otherwise H-terminated 1 ML Ge on Si(001)-(2×1), reaction GeH2* → Ge* + H2(g) (elimination from an adsorbed fragment; the group's H leaves with one of its own H atoms) bridging neighbouring atoms of two dimers in one row (Ge and Ge), surface supercell of 2.36 nm² by transition-state theory on RPBE//r2SCAN+rVV10 (remark: not checked against measurements; a lower path may exist) → lg(k/s⁻¹) at 400 °C 3.2, lg(k/s⁻¹) at 600 °C 5.6, lg(k/s⁻¹) at 800 °C 7.2, lg(k/s⁻¹) at 1000 °C 8.3
polar orthorhombic (Pca21) ZrO2 with La on 6.25% of the cation sites and Ta on 6.25% of the cation sites, stress-free, one quasi-random Zr28La2Ta2O64 cell, single domain, axis 1 the long one and 3 along the polarization as counted from fluorite by r2SCAN+rVV10 → clamped-ion piezoelectric constant e33 0.65 C/m², e33^int -2.57 C/m², clamped-ion elastic stiffness constant c33 417 GPa
InGaZnO4 in the amorphous state, O atom (bonded to 1 Ga and 2 Zn; 2.76 Å from the defect) at interstitial H (charge -1; as a hydroxyl; nearest metals Zn at 2.5 Å, Ga at 2.7 Å, Zn at 2.7 Å, In at 2.8 Å and Zn at 2.8 Å) by LAK on r2SCAN geometries (remark: such values missed their lab check; a learned potential made the glass; metals trap two of the electrons, and in HSE06 such forms are almost never as stable as charge +1; includes a lasting rearrangement of the glass) → C_Q(¹⁷O) 5.54 MHz
gallium arsenide, sodium interstitial defect, μ_i = μ_i(pure element) for every species by HSE06 (remark: a lower state may be missing; not checked against measurements) → defect formation energy E^f for a mid-gap Fermi level 0.77 eV, stable charge state q at midgap E_F 1 e, formation energy at the VBM for charge state +1 0.09 eV
gas-phase reaction AlMe3 + H2O → AlMe2(OH) + CH4 by ωB97M(2)//PBE0-D3(BJ) (remark: not checked against measurements) → reaction enthalpy at 298 K -145.6 kJ/mol
Br in place of one Al atom 4.7 Å below the Al-terminated θ-CuAl2(001) surface by r2SCAN+rVV10 on rescaled rev-vdW-DF2 geometries (remark: the same calculation in rev-vdW-DF2 missed its lab check on pure metals) → E_f(Br_Al) vs. HBr(g) − 0.5 H2(g) and solid Al 2.43 eV
C-doped polar orthorhombic Hf0.5Zr0.5O2 (Pca2₁) with C on 6.25% of cation sites, σ = 0, Hf15Zr15C2O64 SQS (one configuration), homogeneous P reversal through Pbcm, O anions traversing the metal planes by r2SCAN+rVV10 (remark: this method missed its lab check; real films switch at far lower fields) → forward-switching intrinsic E_c, from the steepest gradient of the energy–polarization path 29.3 MV/cm, backward-switching intrinsic E_c, from the steepest gradient of the energy–polarization path 48.7 MV/cm
Cl(ads) on bare Ag(111), atomic adsorption, at an adsorbate coverage of 0.87 per square nanometre by RPBE → shortest Cl(adsorbate)-Ag(surface) bond length 2.70 Å